Simulation summary

formula; space group; system; functional; remark; result
NbCo₃Al₂; P4/mmm, No. 123; -; DFT (PBEsol); -; "C33 325.4 GPa; C44 136.4 GPa; Hill-averaged Poisson ratio 0.267; longitudinal acoustic velocity (polycrystalline average) 6.927 km s⁻¹; isotropic aggregate VS 3.904 km s⁻¹; elastic-constant Debye temperature TD 564.1 K"
FeZn (110) surface; P4/mmm, No. 123; film thickness 10.7 Å; HSE06 hybrid DFT; doubtful: it includes the strain energy of another functional's geometry; surface energy 1.60 J/m^2
Co₆CuAg; Pmm2, No. 25; -; SevenNet-0 (machine-learned potential); -; elastic-constant Debye temperature TD 367.8 K
MnAu₃ (0001) surface; P6₃/mmc, No. 194; film thickness 11.7 Å; HSE06 hybrid DFT; not the ground state; net spin moment 1.19 μB per atom
Zr₂WSi₂; P4/mbm, No. 127; neutral vacancy on the Zr sublattice, cell size N_atoms = 30; DFT (PBEsol); -; average DOS within approximately ±0.4 eV of the Fermi level 0.459 states/eV per atom
YbMgGe; Pnma, No. 62; neutral H interstitial, 24 atoms per supercell, pure elements as reference; DFT (PBEsol); -; energy of formation -0.33 eV
La₃CeCo₂Ni₂N₂; Fmmm, No. 69; -; SevenNet-l3i5 (machine-learned potential); doubtful: the cell and its end members may not have kept one structure; ΔE_mix vs. P4/mmm La₂CoNiN and P4/mmm Ce₂CoNiN 10.78 meV per atom
Mn2AlB2 MAB phase; Cmmm; Pd substituting for Al, 1 in 5; PBEsol+DMFT; -; "largest screened d-shell local moment in the paramagnetic phase 1.120 μ_B; max. d-shell μ_inst 2.217 μ_B"